Calculated properties

| Compound | Symmetry | System | Method | Remark | Result |
|---|---|---|---|---|---|
| Hf2ZrNbN3 | R3m | (11-20) surface, 6.3 Å film | DFT (PBEsol) | - | work function Φ 3.45 eV |
| RbLi2SbBr6 | R-3 | - | MACE-MPA-0 (machine-learned potential) | without LO-TO splitting | highest optical phonon frequency at Γ 270 cm⁻¹ |
| Ca3Ir2Ge4 | C2/m | (010) face, 8.6-Å-thick slab | hybrid DFT (HSE06) | - | average DOS within approximately ±0.2 eV of the Fermi level 0.283 states/eV per atom |
| Fr2CuF6 | Fm-3m | Cl substituting for F, 1 in 24 | DFT (PBEsol) | doubtful: the cells may differ in a second way, such as a distortion that only some of them made, so their differences needn't come from the stated change | average DOS within approximately ±0.4 eV of the Fermi level 0.352 states/eV per atom |
| Sc2PBi | R-3m | neutral O interstitial defect, cell size N_atoms = 28 | DFT (r2SCAN) | - | largest displacement of a host atom 0.473 Å |
| LaCr2Si2C | P4/mmm | - | hybrid DFT (HSE06) | - | average DOS within approximately ±0.4 eV of the Fermi level 0.356 states/eV per atom; electron spin polarization in an energy window around E_F -3.20 %; largest local spin magnetic moment μ_spin 1.842 Bohr magnetons |
| PtNi2Cu3 | P-6m2 | (11-20) face, 3.9-Å-thick slab | HISS | - | net magnetization 0.40 μ_B/atom |
| K2NiO2 | - | (110) film, about 11 Å thick, with Co for the outermost Ni | N12-SX | - | net magnetization 0.50 μ_B/atom |